First-principles data

r2SCAN run on Pd₄Ag₃Zn (space group I4/mmm) finished: reflectance (450 nm) = 55 %, reflectance (550 nm) = 60 %, reflectance (633 nm) = 61 %, reflectance (650 nm) = 61 %
r2SCAN run on BaPtIn₃ (space group I4mm) finished: reflectance (450 nm) = 43 %, reflectance (550 nm) = 58 %, reflectance (633 nm) = 67 %, reflectance (650 nm) = 68 %